Crystal  Symmetry  System  Functional  Electron affinity [eV]
(31-42) rhombohedral Sr3In(BO3)3 surface  R-3, rhombohedral  SrO (out of Sr3B3O5) termination above O, O, Sr2B3O4 (out of Sr3B3O5) and 2 O, from the bulk band edges  r²SCAN  1.44
(10-14) rhombohedral AgCoF3 surface  R-3c, rhombohedral  F termination above AgCoF, from the bulk band edges  HSE06  4.07
(10-14) rhombohedral SrZnCr2O8 surface  R-3, rhombohedral  O termination above O, O, O and SrZnCr2, from the bulk band edges  HSE06  4.95
Sr3ZnTa2O9  P-3m1  (10-11) surface, ending in half a plane of ZnO2 over SrO, from the bulk band edges  HSE06  1.76
(10-11) hexagonal aluminium selenite surface  P6_3/m, hexagonal  a half layer of O termination above Se, from the bulk band edges  r²SCAN  2.12
(11-1) triclinic C12H8Hg2I4N6 surface  P-1, triclinic  I (out of HgNI) termination above Hg (out of HgNI), I, H (out of CH3), CH2 (out of CH3) and 2 C, from the bulk band edges  HSE06  4.43
BeZnSi2P4  I-4  (001) surface, ending in half a plane of P over BeSi, from the bulk band edges  HSE06  4.40
(010) orthorhombic Ca3InN3 surface  Cmcm, orthorhombic  In termination above Ca2N3, from the bulk band edges  r²SCAN  3.13